Calculated properties

The reaction O-H* + MoF6 → O-MoF5* + HF at a full inhibitor layer of trimethoxy(propyl)silane (bound by Si(nPr)(OMe)3 + H* → SiC5H13O2* + CH4O; 2.8 per nm²), less one molecule per cell, on non-crystalline SiO2 with 4.1 surface OH groups per square nanometer (supercell area 1.45 nm², p_gas = 10 Pa) was studied in transition-state theory on HSE06-D3(BJ)//r2SCAN+rVV10 (remark: not checked against measurements; one patch of a glass that a learned potential made; the slab has a lower form; with estimated vibrations), where its Arrhenius activation energy of the reaction from the adsorbed state (400 °C) equals 1.03 eV, its log10 of the rate constant of the reaction from the adsorbed state in s⁻¹ (400 °C) equals 3.3, its log10 of the reverse rate constant in s⁻¹ (400 °C) equals 7.9 and its log10 of the reaction probability per collision (400 °C) equals -9.1.